| crystal | system | functional | remark | mean bond length of Cl bound to 1 cation (at the polarization's negative face) [Å] | mean Bader charge of Cl bound to 1 cation (at the polarization's negative face) [e] | mean bond length of O bound to 3 cations (at the polarization's negative face) [Å] | mean Bader charge of O bound to 3 cations (at the polarization's negative face) [e] | mean bond length of OH bound to 1 cation (at the polarization's negative face) [Å] | mean Bader charge of OH bound to 1 cation (at the polarization's negative face) [e] |
|---|---|---|---|---|---|---|---|---|---|
| slab model of the orthorhombic Pca21 Hf₀.₅Zr₀.₅O₂ (101) surface (free-standing, 8 cation layers) | polar axis c, Hf and Zr in alternate planes, with 1 HCl taken up on each face per 37 Å² cell | r²SCAN+rVV10 | not checked against measurements; it may have no barrier to the lower form; only metastable | 2.37 | -0.64 | 2.10 | -1.30 | 1.92 | -0.61 |